DFT results

iridium(IV) fluoride (space group P2₁2₁2₁, #19) by r²SCAN -> average Ir Bader charge 2.18 e, average F Bader charge -0.55 e